Simulation summary

At the DFT-PBE level, SnGeSi$_2$O$_8$ in P1, no. 1 shows an energy of mixing from GeSiO4 and SnSiO4 in the C2 structure of -5.974 meV/atom.